Computed values

At the rev-vdW-DF2 level, the reaction Ru(C2H5)* + O* → Ru(CH3CH)* + OH* on Ru(0001) shows a C-H distance in the transition state (breaking bond) of 1.40 Å, a H-O distance in the transition state (forming bond) of 1.26 Å, a magnitude of the transition state's imaginary frequency (rigid slab) of 1451 cm-1, a net Bader charge on the adsorbate in the transition state of -0.78 e and a zero-point correction to the forward barrier of -0.16 eV.